r2SCAN+rVV10 run on glassy Ge₀.₈₄Pb₀.₁₆O₁.₈₄ (remark: a learned potential made the glass; this method failed its lab check; its conductivities tend to be low) finished: Allen-Feldman thermal conductivity at 300 K = 0.518 W/m-K, thermal diffusivity α at 300 K = 0.266 mm²/s
r2SCAN+rVV10 run on glassy Y₀.₄Al₀.₃₅Hf₀.₂₅O₁.₆₂₅ (remark: a learned potential made the glass) finished: dens. = 5.737 g/cm³, Young's modulus of elasticity = 133.801 GPa, avg. CN of cations = 5.719, bond length (mean) = 2.111 Å, energy of formation from the elements = -3.620 eV atom⁻¹